DFT results

vdW-DF2 predicts that Cu5Ge [Cmmm] (on the lattice of Cu5Si) has a near-Fermi-level density of states (DOS, window half-width ≈ 0.2 eV) of 0.322 states/eV per atom.

HSE06 predicts that Cd2Zn3S2Se3 [Imm2] has a computed lowest direct bandgap of 2.020 eV.

r2SCAN gives FeIr7 [Fm-3m] (under 5 GPa pressure) (remark: not the ground state) a lattice parameter a of 7.628 angstrom, a ρ of 20.97 g/cc, a mean nearest-neighbour distance of 2.697 angstrom, a shortest Ir–X distance (X in the first shell) of 2.697 angstrom, a longest Ir–neighbour distance in the first coordination sphere of 2.697 angstrom and a relative volume variation of -1.394 %.

SevenNet-l3i5 (machine-learned potential) gives HgZn3SeTe3 [R3m] a ΔHf of -0.42 eV/atom.

HSE06 predicts that NaAg4Cl5 [I4/mmm] (-0.75% uniaxial deformation along [001]) has a lowest zone-centre optic mode frequency (negative when imaginary) of 24.78 cm⁻¹.

HSE06 predicts that CsCl-type LaCd [Pm-3m] (remark: without LO-TO splitting) has a highest-frequency Γ mode without LO–TO splitting of 98 cm⁻¹.

r2SCAN gives Zn3CoN [P4/mmm] (-2% uniaxial deformation along [001]) a magnetic moment per atom of 0.17 μ_B/atom.

r2SCAN+rVV10 gives TiNi2B2 [I4/mmm] a near-Fermi-level density of states (DOS, window half-width ≈ 0.2 eV) of 0.540 states/eV per atom.

HSE06 predicts that CoPt8 [I4/mmm] (under 5 GPa pressure) has a V/N of 14.7 Å^3/atom.

PBEsol predicts that Y3PdZn2 [P-3m1] has a near-Fermi-level density of states (DOS, window half-width ≈ 0.2 eV) of 0.572 states/eV per atom, a GH of 36.40 GPa, a VRH-averaged elastic modulus E of 94.47 GPa, an elastic stiffness constant C11 of 130.6 GPa, an elastic stiffness constant C12 of 56.56 GPa and an elastic stiffness constant C13 of 47.57 GPa.

HISS gives Sc2SnSb [R-3m] a ΘD (elastic) of 235.6 K.

SCAN gives GaAlBSb3 [C2221] a V/N of 24.9 Å^3/atom.

PBEsol gives Mg2HfO4 [C2/m] a ΔHf of -3.02 eV/atom.

r2SCAN+D3(BJ)-ATM gives Mg4InGaP2N8 [Pm] an orientationally averaged electronic relative permittivity εr,∞ of 4.525 and an orientationally averaged refractive index in the long-wavelength limit of 2.127.

r2SCAN predicts that ScGaN2 [R-3m] (+2.4% axial strain along [11-20] at fixed cross-section) has a strain energy per atom of 7.583 meV atom⁻¹ and a longitudinal stress in uniaxial tension (+) or compression (−) of 9.802 GPa.

PBEsol predicts that Li6ZrSn [Amm2] has a ΔHf of -0.05 eV/atom.

CAM-B3LYP predicts that In3AlPAs3 [Pmm2] (under 2 GPa pressure) has a computed electronic band gap of 3.47 eV.

TPSS predicts that NbTaMo4 [Cmm2] (remark: doubtful: it includes the strain energy of another functional's geometry) has a ΔHf of -0.07 eV/atom.

r2SCAN predicts that Ta3Te4 [P63/m] has a ΔHf of -0.34 eV/atom.

HSE12 predicts that Li2RuIn [F-43m] has a computed electronic band gap of 0.00 eV.

SG4 predicts that Ir4RhAl5 [P4/m] has a ΔHf of -0.96 eV/atom.

PBEsol gives ScAsO4 [I41/a] a ΔHf of -2.34 eV/atom.

r2SCAN gives CsNa4H5 [C2/m] a V/N of 18.3 Å^3/atom.

PBEsol predicts that Ba2PI [R-3m] has a ρ of 4.595 g/cc, a mean nearest-neighbour distance of 3.292 angstrom, a lattice parameter a of 4.688 angstrom, a c of 24.63 angstrom and an average I-site bond length (6 nearest neighbors) of 3.651 angstrom. In experiments on it, the density is 4.48 g/cm³ (anti-α-NaFeO2 type) and a = 4.68, c = 24.69 Å (anti-α-NaFeO2 type).

HISS predicts that NbCu2Al [P63/mmc] has a near-Fermi-level density of states (DOS, window half-width ≈ 0.2 eV) of 0.206 states/eV per atom.

r2SCAN gives Au2Tl2I3Br5 [P1] (under biaxial strain of +3% in the (001) plane) a computed lowest direct bandgap of 0.816 eV.

MACE-MPA-0 (machine-learned potential) predicts that Ga5NP3As [R3m] has a GH of 34.12 GPa, a VRH-averaged elastic modulus E of 89.49 GPa, an elastic stiffness constant C11 of 121.0 GPa, an elastic stiffness constant C12 of 61.26 GPa, an elastic stiffness constant C13 of 47.66 GPa and an elastic stiffness constant C33 of 157.7 GPa.

OFR2 gives TaZn2Sb [I-4m2] a V/N of 16.7 Å^3/atom.

PET-OMat-S (machine-learned potential) gives Ti3IrGa5 [P-62m] a compression modulus of 120 GPa.

PBEsol gives Sc2NbSiO7 [Cm] (remark: doubtful: a missing or small moment may come from starting with too little spin, or none) a near-Fermi-level density of states (DOS, window half-width ≈ 0.4 eV) of 0.358 states/eV per atom.

SevenNet-l3i5 (machine-learned potential) gives Zr2Cu3In2 [R-3m] a compression modulus of 87 GPa.

r2SCAN predicts that Sc4TiVNi6 [C2/m] has a lattice parameter a of 8.412 angstrom, a length of lattice vector b of 6.130 angstrom, a c of 7.197 angstrom, a ρ of 5.904 g/cc, a mean nearest-neighbour distance of 2.487 angstrom and a conventional-cell β of 107.0 deg.